Simulation summary

At the DFT (r2SCAN) level, LaO6Ta2 [C2/m] shows a plasma frequency along the a axis of 0.73 eV, a b-axis plasma energy ħω_p of 4.06 eV and a plasma frequency for light polarized along c of 0.31 eV.
According to r2SCAN+rVV10, MnSiSm [P4/nmm] has a plasma frequency along the a axis of 2.42 eV, a b-axis plasma energy ħω_p of 2.42 eV, a plasma frequency for light polarized along c of 1.65 eV, a maximum plasma frequency over all directions of 2.42 eV and a squared plasma energy (ħω_p)² of the majority spin channel less that of the minority channel of -0.1 eV².
According to r2SCAN+rVV10, AsTe [Fm-3m] has a plasma frequency along the a axis of 11.47 eV, a b-axis plasma energy ħω_p of 11.47 eV, a plasma frequency for light polarized along c of 11.47 eV and a maximum plasma frequency over all directions of 11.47 eV.
According to r2SCAN+rVV10, CoTe [P63/mmc] has a plasma frequency along the a axis of 1.99 eV, a b-axis plasma energy ħω_p of 1.99 eV, a plasma frequency for light polarized along c of 2.27 eV and a maximum plasma frequency over all directions of 2.27 eV.
According to r2SCAN+rVV10, Ba2Rh2Sn [Immm] has a plasma frequency along the a axis of 4.27 eV, a b-axis plasma energy ħω_p of 3.63 eV, a plasma frequency for light polarized along c of 1.90 eV and a maximum plasma frequency over all directions of 4.27 eV.
According to r2SCAN+rVV10, GaGeSr [P63/mmc] has a plasma frequency along the a axis of 2.42 eV, a b-axis plasma energy ħω_p of 2.42 eV, a plasma frequency for light polarized along c of 3.46 eV and a maximum plasma frequency over all directions of 3.46 eV.
At the r2SCAN+rVV10 level, CuIn2Se4 [I-4] shows a plasma frequency along the a axis of 2.58 eV, a b-axis plasma energy ħω_p of 2.58 eV, a plasma frequency for light polarized along c of 2.54 eV and a maximum plasma frequency over all directions of 2.58 eV.
At the r2SCAN+rVV10 level, barium titanium selenide (BaTiSe3) [P63/mmc] shows a plasma frequency along the a axis of 1.02 eV, a b-axis plasma energy ħω_p of 1.02 eV, a plasma frequency for light polarized along c of 1.78 eV and a maximum plasma frequency over all directions of 1.78 eV.